With DFT-r2SCAN, we obtain for Ca1 O8 P2 Si1 (space group P-3, #147) an effective hole mass parallel to the ab plane of 3.3 mₑ and a hole effective mass along c of 2.1 mₑ.

Calculations on Mo1 O8 Sr4 V1 (space group C2/m, #12) with r²SCAN+U yield a m*_h (∥ [101]) of 1.1 mₑ, a m*_h (∥ [10−1]) of 14 mₑ and a hole effective mass along the b axis of 15 mₑ.